DFT results

L12 Pt3Zn in Pm-3m, (111) surface, 8.9 Å film
functional: r2SCAN+rVV10
N(E) within ~0.2 eV of EF: 0.897 states/eV per atom

Sn2GeSiO8 in Cmm2, neutral O vacancy (site 1 of 4), 24-atom cell, from the pure elements
functional: SCAN
remark: doubtful: it includes the strain energy of another functional's geometry
E_form: 4.48 eV

SrCaC2H4O6Cl2 in #8
functional: DFT (PBEsol)
mixing enthalpy with respect to C2/m CaCH2O3Cl and C2/m SrCH2O3Cl: 1.517 meV atom⁻¹

Al2 Fe1 Ir1 in #225, point defect Zn_Al, doped with 25% zinc
functional: DFT (PBEsol)
a: 5.860 Å
average distance from the impurity site to the 8 nearest atoms: 2.542 Å
atomic volume change ΔΩ/Ω0: 0.704 %

Ag1 Ba1 O2 in #63
functional: rev-vdW-DF2
N(E) within ~0.2 eV of EF: 0.167 states/eV per atom

Al2CO (aluminum monoxycarbide) in #187, (11-20) surface plane, 3.4 Å thick layer
functional: HSE06@PBE
E_vac − E_VBM: 6.12 eV

wurtzite-derived beta-copper gallium oxide, neutral point defect V_Ga, 32 atoms per supercell
functional: DFT (PBE)
total spin moment ms of the cell: 2.999 μ_B
highest spin magnetic moment among all atomic sites: 0.346 μ_B

3R-MoS2 in R3m, sheet, 4 layers
functional: PBE+D2
remark: doubtful
CBM depth below vacuum: 4.20 eV
experiment: MoS2 (P63/mmc): electron affinity = 4 eV